Calculated properties

## dehydrated a-SiO2 (strained, exposed Si sites, 1.4 free OH nm⁻²), surface Si atom (bonded to 4 O, and to S of the adsorbate; 1.5 Å below the adsorbate-free surface's top heavy atom) beside intact adsorbed H2S, coverage 0.69 per nm²
r2SCAN on r2SCAN+rVV10 geometries results
remark: one small patch, and a learned potential made the glass; the surface is metastable, as it has a lower form
Bader charge of Si (ground state): 3.16 e
Bader charge of Si (with the core hole, counting its charge): 3.10 e